{"formula": "isolated Cu adatom on Cu(111) with 0.25 ML of Pb substituted into the surface layer", "xc": "r²SCAN+rVV10", "remark": "this method missed its lab check on metal adatoms; the added element's arrangement is assumed", "atomic adsorption energy with respect to the isolated atom (negative means binding) [eV]": -3.198}
{"formula": "single Co adatom on one layer of pseudomorphic W on Ru(0001)", "xc": "RPBE", "remark": "the same calculation in r2SCAN+rVV10 missed its lab check on metal adatoms; functionals disagree on its spin; the added element's arrangement is assumed", "atomic adsorption energy with respect to the isolated atom (negative means binding) [eV]": -4.289}
{"formula": "single Cu adatom on Ta(110) with Pb in a quarter of its top layer", "xc": "RPBE", "remark": "the same calculation in r2SCAN+rVV10 missed its lab check on metal adatoms; the added element's arrangement is assumed", "atomic adsorption energy with respect to the isolated atom (negative means binding) [eV]": -2.858}
{"formula": "single W adatom on a 1-ML pseudomorphic W film on Mo(110)", "xc": "DFT (PBEsol)", "remark": "the same calculation in r2SCAN+rVV10 missed its lab check on metal adatoms; the added element's arrangement is assumed", "atomic adsorption energy with respect to the isolated atom (negative means binding) [eV]": -7.641}
{"formula": "single Si atom adsorbed on clean GaN(10-10)", "xc": "rev-vdW-DF2", "remark": "not checked against measurements; the adatom is metastable, as it's lower once it enters or rearranges the surface", "atomic adsorption energy with respect to the isolated atom (negative means binding) [eV]": -3.672}
{"formula": "a single Ir adatom on Rh(111)", "xc": "RPBE", "remark": "the same calculation in r2SCAN+rVV10 missed its lab check on metal adatoms; functionals disagree on its spin", "atomic adsorption energy with respect to the isolated atom (negative means binding) [eV]": -4.447}
{"formula": "a single Cu adatom on W(110) with Ti in a quarter of its top layer", "xc": "RPBE", "remark": "the same calculation in r2SCAN+rVV10 missed its lab check on metal adatoms; the added element's arrangement is assumed", "atomic adsorption energy with respect to the isolated atom (negative means binding) [eV]": -3.166}
{"formula": "isolated Ir adatom on Ir(111) with 0.25 ML of Ni substituted into the surface layer", "xc": "r²SCAN+rVV10", "remark": "this method missed its lab check on metal adatoms; the slab's magnetism may be an artefact; the added element's arrangement is assumed", "atomic adsorption energy with respect to the isolated atom (negative means binding) [eV]": -5.858}
{"formula": "lone nickel adatom on Ni(110)", "xc": "RPBE", "remark": "the same calculation in r2SCAN+rVV10 missed its lab check on metal adatoms", "atomic adsorption energy with respect to the isolated atom (negative means binding) [eV]": -3.743}
{"formula": "a single Ru adatom on monolayer h-BN", "xc": "r²SCAN+rVV10", "remark": "this method missed its lab check on metal adatoms", "atomic adsorption energy with respect to the isolated atom (negative means binding) [eV]": -0.889}
{"formula": "isolated Co adatom on Co(0001) with 0.25 ML of Zn substituted into the surface layer", "xc": "RPBE", "remark": "the same calculation in r2SCAN+rVV10 missed its lab check on metal adatoms; the added element's arrangement is assumed", "atomic adsorption energy with respect to the isolated atom (negative means binding) [eV]": -3.414}
{"formula": "a single Mg adatom on bare θ-TaN(0001), ending in Ta", "xc": "RPBE", "remark": "the same calculation in r2SCAN+rVV10 missed its lab check on metal adatoms", "atomic adsorption energy with respect to the isolated atom (negative means binding) [eV]": -1.935}